Simulation summary

HgMgS₄Zn₂ in #156 (under biaxial strain of -1.2% in the (0001) plane) was studied in HSE06@PBE, where its calculated band gap equals 1.85 eV.
Within r2SCAN, HfO₄W in #7 (+4.5% [001]/[010] shear strain) is found to have an energy relative to the unstrained cell of 8.401 meV/atom and a shear stress of 5.477 GPa.